DFT results

With HSE, we obtain for Ba$_2$BiAcO$_6$ (barium bismuth actinium oxide) [Fm-3m] a calculated electronic band gap of 3.61 eV.

With r²SCAN, we obtain for the In-Ga compound InGa$_3$ [Pmmn] a magnetization M of 0.00 μ_B/atom.

With G0W0 with the Bethe-Salpeter equation (from r2SCAN), we obtain for MgPH$_2$Br [Pmm2] a calculated G0W0+BSE optical gap of 4.59 eV, a lowest zero-momentum exciton energy E$_X$ (G0W0/BSE) of 4.59 eV and a calculated electron–hole binding energy counted in the optical gap E$_{opt}$ of 0.94 eV.

With an independent-particle absorption spectrum (r2SCAN, shifted to HSE06's gap), we obtain for Na$_2$Li$_3$B$_5$O$_{10}$ [P2$_1$/c] (gap: HSE06, wavelength: 589, thickness: 500) a calculated absorption onset relative to the band gap of 0.26 eV, an index of refraction at 589 nm of 1.57 and a Δn at 589 nm of 0.111.

Calculations on RbFe$_2$SbO$_5$ [P2/c] with r2SCAN+U yield a volume of 15.5 Å^3/atom.

Calculations on Cs$_2$Hf$_4$O$_9$ (cesium hafnium oxide) [C2/m] with r2SCANh yield a formation energy per atom of -3.36 eV per atom.

Calculations on KHSO$_5$·H$_2$O [C2/c] with r2SCAN+rVV10 yield a formation energy per atom of -1.29 eV per atom.

With HSE06+D3, we obtain for IrOF$_4$ [C2/c] a mass per unit volume of 5.62 g cm⁻³.

With GGA-PBE, we obtain for C15 YRh$_2$ a magnetization M of 0.00 μ_B/atom.

With r2SCAN+U, with Eu²⁺ and U = 5 eV, we obtain for LiEuInS3 [Cmcm] a lowest-lying empty 4f level position calculated with r2SCAN + Hubbard U of 10.7 eV and a highest filled 4f level in r2SCAN+U of 0.4 eV.

With r²SCAN, we obtain for NaZrSbO [P4/nmm] a volume of 18.8 Å^3/atom.

With G0W0 with spin-orbit coupling, we obtain for Hg3TiS2F6 [P-3m1] a calculated electronic band gap of 4.75 eV.

With r2SCAN+D4, we obtain for GeSiH$_6$Br$_2$ [Pc] a formation energy per atom of -0.19 eV per atom.

With r²SCAN, we obtain for NaF(BF$_4$) [P-1] a formation energy per atom of -2.71 eV per atom.

Calculations on PbFCl-type PbIF with optB86b-vdW yield an E$_{exf}$ of 18.7 meV Å⁻², an isolated-layer ionization energy IE (work function if metallic) of 6.65 eV, an isolated-layer net areal moment density m/A of 0 μB per nm², a calculated monolayer E$_g$,dir − E$_g$ of 0.44 eV and a calculated E$_g$(monolayer) − E$_g$(bulk) of 0.52 eV.

With r2SCAN+rVV10, we obtain for SrCaS$_2$ (strontium calcium sulfide) [P-3m1] a formation energy per atom of -2.37 eV per atom.